{"formula": "orthorhombic OsAsP", "sg": "Pmn21, no. 31", "xc": "DFT-r2SCAN", "ρ [g cm⁻³]": 10.31, "energy above the lowest-energy combination of other phases [meV atom⁻¹]": 3, "cohesive energy per atom [eV/atom]": 5.23}
{"formula": "orthorhombic CaCu2Ga", "sg": "Pmma, no. 51", "xc": "DFT-r2SCAN", "net magnetic moment μ [μB/atom]": 0.00}
{"formula": "triclinic (C4N2Cl4)(Cl2)", "sg": "P-1, no. 2", "xc": "r2SCAN+D4", "average volume per atom [A^3/atom]": 21.9}
{"formula": "tetragonal UNSe", "sg": "P4/nmm, no. 129", "xc": "DFT-PBE", "average volume per atom [A^3/atom]": 17.1}